crystal; symmetry; case; functional; electron affinity (EA) [eV]
Ga2PSb; I-42d; (110) surface, 4.1 Å film; r²SCAN+D3(BJ); 3.66